DFT results

| compound | symmetry | system | functional | remark | result |
|---|---|---|---|---|---|
| B1 Ga4 In1 P6 | P3m1, no. 156 | neutral gallium on the indium site (Ga_In), 48-atom cell | r2SCAN | - | computed max. energy gap near EF 0.591 eV; computed E_LUMO − E_HOMO 0.591 eV |
| YZr2Ga | Cmcm | (010) surface, 10.3 Å film | rMS-RPBEl | - | electron work function 2.77 eV |
| Co1 Ga3 Ni2 | P4/mmm, no. 123 | substitutional platinum on the cobalt site (Pt_Co), 1 in 4 | MACE-MPA-0 (machine-learned potential) | - | energy of substitution -0.19 eV |
| Ag2 Ge1 Hg1 S1 Se3 | Cm, no. 8 | substitutional gallium on the germanium site (Ga_Ge), 1 in 4 | optB88-vdW | doubtful: it includes the strain energy of another functional's geometry | energy of substitution -0.45 eV |
| Ba1 Cu1 O4 | P-1, no. 2 | - | r2SCANh | - | computed bandgap energy 1.91 eV |
| Cs1 Mo1 O6 Te1 | P312, no. 149 | - | PET-OMat-S (machine-learned potential) | - | mean atomic volume 18.8 Å3/atom |
| Ba1 O6 Pt1 Te1 | P312, no. 149 | - | SevenNet-l3i5 (machine-learned potential) | - | lowest optical-branch frequency at the BZ center (negative for an imaginary mode) 84.12 cm⁻¹ |
| Ru2AuAl3 | P4/mmm | (110) surface, 10.9 Å film | r2SCAN | - | DOS within ~0.2 eV of EF 0.282 states/eV per atom |